First-principles data

YAu₂ (No. 139) was studied in HSE06 (remark: not checked against measurements), where its Fermi surface area (both spin channels included) equals 18.4 Å⁻², its average Fermi velocity equals 8.76 ×10⁵ m/s and its DOS at EF equals 0.294 states/(eV atom).

Within PBEsol, Li₂RhAl (No. 216) (remark: not checked against measurements) is found to have a Fermi surface area (both spin channels included) of 32.2 Å⁻², an average Fermi velocity of 8.39 ×10⁵ m/s and a DOS at EF of 0.318 states/(eV atom).

Within TASK, α-Rh₂As (remark: not checked against measurements) is found to have a Fermi surface area (both spin channels included) of 29.6 Å⁻², an average Fermi velocity of 8.74 ×10⁵ m/s and a DOS at EF of 0.331 states/(eV atom).

SrAg₅ (No. 191) was studied in TASK (remark: not checked against measurements), where its Fermi surface area (both spin channels included) equals 24.7 Å⁻², its average Fermi velocity equals 11.2 ×10⁵ m/s and its DOS at EF equals 0.321 states/(eV atom).

Within LAK, CrB-type VB (No. 63) (remark: not checked against measurements) is found to have a Fermi surface area (both spin channels included) of 22.4 Å⁻², an average Fermi velocity of 4.73 ×10⁵ m/s and a DOS at EF of 0.278 states/(eV atom).

Within HSE06, LuNi2Ge2 (I4/mmm) (remark: not checked against measurements) is found to have a Fermi surface area (both spin channels included) of 29.2 Å⁻², an average Fermi velocity of 7.40 ×10⁵ m/s and a DOS at EF of 0.448 states/(eV atom).

fluorite-type AuGa₂ was studied in HSE06 (remark: not checked against measurements), where its Fermi surface area (both spin channels included) equals 29.2 Å⁻², its average Fermi velocity equals 14.2 ×10⁵ m/s and its DOS at EF equals 0.263 states/(eV atom).

Pt2Mo-type VNi2 (Immm) was studied in RPBE (remark: not checked against measurements), where its Fermi surface area (both spin channels included) equals 43.6 Å⁻², its average Fermi velocity equals 3.64 ×10⁵ m/s and its DOS at EF equals 0.962 states/(eV atom).

Within HSE06, Ca2MgPd2 (Immm) (remark: not checked against measurements) is found to have a Fermi surface area (both spin channels included) of 21.4 Å⁻², an average Fermi velocity of 9.02 ×10⁵ m/s and a DOS at EF of 0.352 states/(eV atom).

Within RPBE, Hf2Si (I4/mcm) (remark: not checked against measurements) is found to have a Fermi surface area (both spin channels included) of 15.6 Å⁻², an average Fermi velocity of 4.91 ×10⁵ m/s and a DOS at EF of 0.466 states/(eV atom).

Within r2SCAN + SOC, L12 NbRu₃ (No. 221) (remark: not checked against measurements) is found to have a Fermi surface area (both spin channels included) of 62.2 Å⁻², an average Fermi velocity of 6.36 ×10⁵ m/s and a DOS at EF of 1.01 states/(eV atom).

Within r2SCAN + SOC, D022 Al₃Ti (D022 structure) (remark: not checked against measurements) is found to have a Fermi surface area (both spin channels included) of 21.4 Å⁻², an average Fermi velocity of 5.70 ×10⁵ m/s and a DOS at EF of 0.394 states/(eV atom).

Within r²SCAN, A15 Nb₃Al (remark: not checked against measurements; the lattice has imaginary phonons at 295 K in one or more functionals) is found to have a Fermi surface area (both spin channels included) of 40.5 Å⁻², an average Fermi velocity of 3.03 ×10⁵ m/s and a DOS at EF of 1.70 states/(eV atom).

Within r²SCAN, HfCo₂Si₂ (No. 139) (remark: not checked against measurements) is found to have a Fermi surface area (both spin channels included) of 24.0 Å⁻², an average Fermi velocity of 5.33 ×10⁵ m/s and a DOS at EF of 0.397 states/(eV atom).

Within HSE06, L12 TaIr₃ (remark: not checked against measurements) is found to have a Fermi surface area (both spin channels included) of 20.1 Å⁻², an average Fermi velocity of 9.27 ×10⁵ m/s and a DOS at EF of 0.213 states/(eV atom).

Within RPBE, Au2InGa2 (P63/mmc) (remark: not checked against measurements) is found to have a Fermi surface area (both spin channels included) of 25.3 Å⁻², an average Fermi velocity of 9.38 ×10⁵ m/s and a DOS at EF of 0.409 states/(eV atom).

L12 ScIr₃ (No. 221) was studied in HSE06 (remark: not checked against measurements), where its Fermi surface area (both spin channels included) equals 42.2 Å⁻², its average Fermi velocity equals 6.69 ×10⁵ m/s and its DOS at EF equals 0.779 states/(eV atom).

D022 Al₃Hf (D022 structure) was studied in LAK (remark: not checked against measurements), where its Fermi surface area (both spin channels included) equals 20.2 Å⁻², its average Fermi velocity equals 8.16 ×10⁵ m/s and its DOS at EF equals 0.278 states/(eV atom).

Within HSE06, RhB (No. 194) (remark: not checked against measurements) is found to have a Fermi surface area (both spin channels included) of 15.6 Å⁻², an average Fermi velocity of 9.87 ×10⁵ m/s and a DOS at EF of 0.103 states/(eV atom).